VZrS2Se2 (P2/m, #10) was studied in DFT-LDA, where its net spin moment equals 0.16 μB per atom.
CuNi3Y2 (10-10) (P6_3/mmc, #194) (film thickness 4.4 Å) was studied in r2SCAN+rVV10, where its work function φ equals 3.29 eV.
Within PET-OMat-S (machine-learned potential), RhLaBa2 (P4/nmm, #129) (remark: without LO-TO splitting) is found to have a maximum zone-center phonon frequency (no LO-TO splitting) of 113 cm-1.
Within r2SCAN+SOC, Y2GeSb (Cmcm, #63) is found to have an average volume per atom of 26.4 Å^3/atom.
Neutral P_{Ge} in Ti4GeC2P (P-6m2, #187) (32-atom supercell) was studied in r2SCAN meta-GGA, where its average outward displacement of the defect's nearest neighbors equals -0.049 angstrom and its max. displacement of host atoms equals 0.053 angstrom.
TaHfVC3 (I4mm, #107) was studied in SOGGA, where its mean density of states in a window of roughly ±0.2 eV centred on EF equals 0.481 states/eV per atom.
Within DFT (PBEsol), TiSc4N4 (1 0 0) (I4/m, #87) (film thickness 13.9 Å) is found to have a mean density of states in a window of roughly ±0.2 eV centred on EF of 0.450 states/eV per atom.
A neutral Cu interstitial in antifluorite Mg2Ge (Fm-3m) (24-atom cell, Ge-rich) was studied in rSCAN, where its E_f equals 1.15 eV.
Neutral Vac_{O} (site 1 of 3) in double perovskite NbAlCa2O6 (40-atom supercell, elemental reference states) was studied in MACE-MPA-0+D3(BJ) (machine-learned potential), where its E_f equals 5.96 eV.
Within r2SCAN meta-GGA, the (001) surface of Ba3Au2Ge4 (C2/m) (9.0 Å film) is found to have a ⟨dNN⟩ of 2.841 angstrom, a distance between the top and bottom atomic planes of the slab of 6.711 angstrom and a shortest interatomic distance of 2.520 angstrom.
Sn_{Mg} in Ir4Sc2Mg2B (I4/mmm, #139) (1/8 substitution) was studied in r2SCAN meta-GGA, where its lattice parameter a equals 6.011 angstrom, its cell parameter along the c axis equals 7.619 angstrom, its average nearest-neighbor distance at the doped site equals 2.340 angstrom and its change in cell volume per atom equals 0.873 %.
Within r2SCAN+D3(BJ)-ATM, a two-dimensional structure of ZrF4 (Ccce, #68) (2 layers thick) is found to have a computed E_gap of 6.29 eV.
Within SCAN, ReRa2AgS2O4 (I4/mmm, #139) (remark: doubtful: it includes the strain energy of another functional's geometry) is found to have an E_form of -1.67 eV atom⁻¹.
A (100) film of MoAl (about 8 Å thick, with Si for the outermost Al) was studied in v2-sregTM, where its computed E_gap equals 0.00 eV.
Cu2PtSc4Mg (R-3m, #166) was studied in PET-OMat-S (machine-learned potential), where its modulus of rigidity (Hill average) equals 31.43 GPa, its modulus of elasticity (Hill average) equals 83.31 GPa, its C11 equals 131.2 GPa, its C12 equals 62.36 GPa, its C13 equals 47.63 GPa and its C33 equals 138.4 GPa.
Within DFT-LDA, Sr5O4 (1 0 0) (I4/m, #87) (film thickness 8.2 Å) (remark: doubtful) is found to have a work function φ of 2.03 eV.
Ge_{Ga} in full-Heusler GaCo2Cr (1/8 substitution) was studied in BEEF-vdW, where its mean density of states in a window of roughly ±0.4 eV centred on EF equals 0.968 states/eV per atom, its spin polarization near EF equals 78.38 %, its total spin moment per cell equals 25.23 Bohr magnetons and its maximum spin magnetic moment on a single atom equals 1.714 Bohr magnetons.
Within HISS, CaSrGe (1 0 0) (P4/nmm, #129) (film thickness 22.0 Å) is found to have a VBM depth below vacuum of 3.01 eV.
Within HSE06 hybrid DFT, the (0001) surface of BaMo3Te3 (P63/m) (9.1 Å film) is found to have a mean density of states in a window of roughly ±0.2 eV centred on EF of 0.364 states/eV per atom.
Within r2SCAN meta-GGA, H substituting for O (6-fold site) in CsNaTiO3 (Cmcm) (1 in 18) is found to have a total spin moment per cell of 1 Bohr magnetons and a maximum spin magnetic moment on a single atom of 0.639 Bohr magnetons.
Within r2SCAN+rVV10, AlZnCu2Sc4 (11-20) (R-3m, #166) (film thickness 9.3 Å) is found to have a work function φ of 3.76 eV.
Within HSE06 hybrid DFT, neutral Ti_{i} in InVTiC (P6_3mc, #186) (32-atom supercell) is found to have a mean density of states in a window of roughly ±0.4 eV centred on EF of 0.389 states/eV per atom.
Within DFT (PBEsol), Ba2ThAg2Se5 (C2/m) is found to have a directionally averaged hole effective mass (harmonic mean) of 0.479 m_0, a modulus of rigidity (Hill average) of 19.38 GPa, a modulus of elasticity (Hill average) of 50.62 GPa, a ν_VRH of 0.306 and a longitudinal sound velocity vl (polycrystalline) of 3.214 km s⁻¹.
ZrAgZn2 (Cmcm) was studied in HSE06 hybrid DFT, where its computed E_gap equals 0.00 eV.
Within GFN1-xTB (tight binding), ZrSe2 (Fd-3m, #227) is found to have a longitudinal sound velocity vl (polycrystalline) of 2.925 km s⁻¹, a polycrystalline transverse sound velocity of 1.641 km s⁻¹ and a Debye temperature from elastic wave velocities of 182.6 K.
Neutral Vac_{Sb} (site 2 of 2) in ZrY5Sb6 (C2/m, #12) (36-atom supercell) was studied in WC, where its mean density of states in a window of roughly ±0.4 eV centred on EF equals 0.376 states/eV per atom.
Within DFT (PBEsol), BiAu4Pd5 (1 1 0) (P4/mmm, #123) (film thickness 9.5 Å) is found to have a mean density of states in a window of roughly ±0.2 eV centred on EF of 0.612 states/eV per atom.
Nb_{Ta} in a sheet of Ta2CS2 (1/14 substitution) was studied in DFT (PBEsol), where its mean density of states in a window of roughly ±0.4 eV centred on EF equals 0.265 states/eV per atom.
Within DFT (PBEsol), GaAgS2 (0 1 0) (Pna2_1, #33) (film thickness 7.9 Å) is found to have an E_vac − E_CBM of 4.18 eV.
Rh3Ru (1 0 0) (I4/mmm, #139) (film thickness 7.5 Å) was studied in WC, where its computed E_gap equals 0.00 eV.
Be_{Ru} in hexagonal close-packed Ru (1/36 substitution) was studied in PET-OMAD-S (machine-learned potential), where its substitution energy E_sub equals 0.31 eV.
As measured, CuWO4 (P-1) has a formation enthalpy of -1105 kJ/mol (298 K). monoclinic wolframite-type CuWO4 (P2/c) was studied in HSE06 hybrid DFT (remark: not the ground state), where its E_form equals -1.64 eV atom⁻¹.